Calculated properties

MgNiSi (Pnma), substitutional cobalt on the nickel site, 1 of 8 replaced
functional: HSE
average DOS within approximately ±0.4 eV of the Fermi level: 0.266 states/eV per atom

NiPt (P2/m), neutral missing platinum atom (site 2 of 3), calculated in a cell of 36 atoms
functional: GGA-PBEsol
average DOS within approximately ±0.4 eV of the Fermi level: 1.493 states/eV per atom
spin polarisation near the Fermi level: -40.51 %
net magnetic moment of the simulation cell (spin only): 17.72 μ_B
maximum site-projected spin moment: 0.782 μ_B

SrPtNiGa2 (P4/nmm)
functional: r²SCAN+SOC
average DOS within approximately ±0.4 eV of the Fermi level: 0.499 states/eV per atom

BaRh3Ge2 (P6/mmm), substitutional arsenic on the germanium site, 1 of 12 replaced
functional: HSE
average DOS within approximately ±0.4 eV of the Fermi level: 0.258 states/eV per atom